[PBEsol (partly with r²SCAN force constants) + T-matrix and Boltzmann transport] 3C-SiC [No. 216], point defect Ga_C, charge +1, 2 unpaired electrons, no free-carrier scattering, 1e20 defects/cm³ (remark: the same calculation in r2SCAN missed its lab check on dopants that give free carriers; leaves out scattering by the defect's spin or reorientation; rough, as its electronic state depends on the k-points; sensitive to a small gap between the defect's levels): mode-averaged phonon scattering rate at 2 THz due solely to defect-induced mass disorder = 0.37 ns⁻¹, mode-averaged phonon scattering rate at 3 THz due solely to defect-induced mass disorder = 2.5 ns⁻¹, mode-averaged phonon scattering rate at 4 THz due solely to defect-induced mass disorder = 13 ns⁻¹, mode-averaged phonon scattering rate at 6 THz due solely to defect-induced mass disorder = 190 ns⁻¹, mode-averaged phonon scattering rate at 8 THz due solely to defect-induced mass disorder = 93 ns⁻¹, mode-averaged phonon scattering rate at 12 THz due solely to defect-induced mass disorder = 63 ns⁻¹
[PBEsol (partly with r²SCAN force constants) + T-matrix and Boltzmann transport] InN, point defect B_In, charge +1, 1 unpaired electron, B relaxed off the site, no free-carrier scattering, 1e20 defects/cm³ (remark: the same calculation in r2SCAN missed its lab check on dopants that give free carriers; leaves out scattering by the defect's spin or reorientation; from a small supercell, whose images affect the defect strongly; the host's gap nearly or wholly closes in this functional; sensitive to a small gap between the defect's levels): mode-averaged phonon scattering rate at 0.5 THz due solely to defect-induced mass disorder = 0.017 ns⁻¹, mode-averaged phonon scattering rate at 1 THz due solely to defect-induced mass disorder = 0.25 ns⁻¹, mode-averaged phonon scattering rate at 1.5 THz due solely to defect-induced mass disorder = 1.1 ns⁻¹, mode-averaged phonon scattering rate at 2 THz due solely to defect-induced mass disorder = 3.2 ns⁻¹, mode-averaged phonon scattering rate at 3 THz due solely to defect-induced mass disorder = 23 ns⁻¹, mode-averaged phonon scattering rate at 4 THz due solely to defect-induced mass disorder = 54 ns⁻¹
[PBEsol (partly with r²SCAN force constants) + T-matrix and Boltzmann transport] beta-Si3N4, point defect Bi_Si, charge -1, Bi relaxed off the site, like an interstitial beside a vacancy, no free-carrier scattering, 1e20 defects/cm³ (remark: the same calculation in r2SCAN missed its lab check on dopants that give free carriers; this method makes the pure crystal's conductivity far too high): mode-averaged phonon scattering rate at 2 THz due solely to defect-induced mass disorder = 13 ns⁻¹, mode-averaged phonon scattering rate at 3 THz due solely to defect-induced mass disorder = 180 ns⁻¹, mode-averaged phonon scattering rate at 4 THz due solely to defect-induced mass disorder = 500 ns⁻¹, mode-averaged phonon scattering rate at 6 THz due solely to defect-induced mass disorder = 120 ns⁻¹, mode-averaged phonon scattering rate at 8 THz due solely to defect-induced mass disorder = 78 ns⁻¹, mode-averaged phonon scattering rate at 12 THz due solely to defect-induced mass disorder = 67 ns⁻¹
[r²SCAN + T-matrix and Boltzmann transport] α-Al2O3 [No. 167], point defect C_Al, charge -1, no free-carrier scattering, 1e20 defects/cm³ (remark: this method missed its lab check on dopants that give free carriers): mode-averaged phonon scattering rate at 2 THz due solely to defect-induced mass disorder = 0.021 ns⁻¹, mode-averaged phonon scattering rate at 3 THz due solely to defect-induced mass disorder = 0.11 ns⁻¹, mode-averaged phonon scattering rate at 4 THz due solely to defect-induced mass disorder = 0.35 ns⁻¹, mode-averaged phonon scattering rate at 6 THz due solely to defect-induced mass disorder = 2.1 ns⁻¹, mode-averaged phonon scattering rate at 8 THz due solely to defect-induced mass disorder = 9.9 ns⁻¹, mode-averaged phonon scattering rate at 12 THz due solely to defect-induced mass disorder = 17 ns⁻¹
[HSE06 (partly with r²SCAN force constants) + T-matrix and Boltzmann transport] zinc-blende GeSi [No. 216], point defect S_Ge, ordered model, neutral, 1e20 defects/cm³ (remark: the same calculation in r2SCAN missed its lab check; rough, as its electronic state depends on the k-points; the real, disordered material conducts heat much less well; rough, as a distortion around the defect is nearly unstable; the force constants are rough): mode-averaged phonon scattering rate at 0.5 THz due solely to defect-induced mass disorder = 0.0029 ns⁻¹, mode-averaged phonon scattering rate at 1 THz due solely to defect-induced mass disorder = 0.047 ns⁻¹, mode-averaged phonon scattering rate at 1.5 THz due solely to defect-induced mass disorder = 0.25 ns⁻¹, mode-averaged phonon scattering rate at 2 THz due solely to defect-induced mass disorder = 0.90 ns⁻¹, mode-averaged phonon scattering rate at 3 THz due solely to defect-induced mass disorder = 9.1 ns⁻¹, mode-averaged phonon scattering rate at 4 THz due solely to defect-induced mass disorder = 35 ns⁻¹
[PBEsol (partly with r²SCAN force constants) + T-matrix and Boltzmann transport] ZnInGaO4 [No. 160], point defect As_O, ordered model, (1 Ga + 3 Zn)-coordinated O site, neutral, 1 unpaired electron, 1e20 defects/cm³ (remark: the same calculation in r2SCAN missed its lab check; leaves out scattering by the defect's spin or reorientation; the real, disordered material conducts heat much less well): mode-averaged phonon scattering rate at 0.5 THz due solely to defect-induced mass disorder = 0.0047 ns⁻¹, mode-averaged phonon scattering rate at 1 THz due solely to defect-induced mass disorder = 0.082 ns⁻¹, mode-averaged phonon scattering rate at 1.5 THz due solely to defect-induced mass disorder = 0.50 ns⁻¹, mode-averaged phonon scattering rate at 2 THz due solely to defect-induced mass disorder = 2.3 ns⁻¹, mode-averaged phonon scattering rate at 3 THz due solely to defect-induced mass disorder = 17 ns⁻¹, mode-averaged phonon scattering rate at 4 THz due solely to defect-induced mass disorder = 21 ns⁻¹